[r2SCAN meta-GGA] TiTa6W5(100) surface (Immm): surface energy = 2.92 J/m2
[r2SCAN meta-GGA] Li2SrAl2Sn2 (R-3m), (10-17) surface: surface energy = 0.64 J/m2